DFT results

- monoclinic hafnium(IV) oxide, Ta_Hf-Hᵢ pair, charge -1, spin 1/2, about C1 symmetry, nucleus: O with 2 Hf at 2.01 to 2.09 Å, 1 Ta at 2.09 Å and 1 H at 2.14 Å, 2.09 Å from the atom with the most spin: DFT-HSE06 principal ¹⁷O hyperfine value (smallest in size) -5.46 MHz, principal ¹⁷O hyperfine value (middle in size) 5.97 MHz, principal ¹⁷O hyperfine value (largest in size) 7.99 MHz, core-polarization part of the isotropic ¹⁷O hyperfine coupling 1.53 MHz
- ordered Hf₀.₅Zr₀.₅O₂ (Pc), C_O-La_Zr pair, polar orthorhombic phase, Hf and Zr in alternate (001) planes, charge 0, spin 1/2, on the O site with 1 Hf and 2 Zr at a mean 2.11 Å, about C1 symmetry, nucleus: O with 2 Zr at 2.00 to 2.20 Å and 1 Hf at 2.10 Å, 2.85 Å from the atom with the most spin: DFT-HSE06 principal ¹⁷O hyperfine value (smallest in size) -6.11 MHz, principal ¹⁷O hyperfine value (middle in size) -6.33 MHz, principal ¹⁷O hyperfine value (largest in size) -16.2 MHz, core-polarization part of the isotropic ¹⁷O hyperfine coupling 2.45 MHz